First-principles data

the reaction Rh(Me-amd)(CO)2(g) + 3 O2(g) → Rh(s) + 4 CO2(g) + 2 HCN(g) + 7/2 H2(g), Me-amd: N,N'-dimethylacetamidinate | CCSD(T) with measured sublimation enthalpies | ΔH_rxn(298 K) -11.27 eV
reaction Ru(cymene)(chd)(g) + CH3OH(g) + 33/2 O2(g) → Ru(s) + 17 CO2(g) + 13 H2(g), chd: 1,3-cyclohexadiene, cymene: p-cymene | ωB97M-V with measured sublimation enthalpies (remark: this method missed its lab check) | ΔH_rxn(298 K) -67.00 eV
reaction Mo(PhEt)2(g) + 16 H2O2(g) → Mo(s) + 16 CO2(g) + 26 H2(g), PhEt: ethylbenzene | ωB97M-V with measured sublimation enthalpies (remark: this method missed its lab check) | ΔH_rxn(298 K) -43.90 eV